* the second intermediate in the aqueous cleavage of the B-O bond of B(OH)2-OSi(OH)3 (a cluster model of borosilicate glass) by water, 2 further explicit waters, in pure water, associative path; at this point: adduct: B3LYP-D4/C-PCM length of the B–O bond to the leaving group 1.670 Å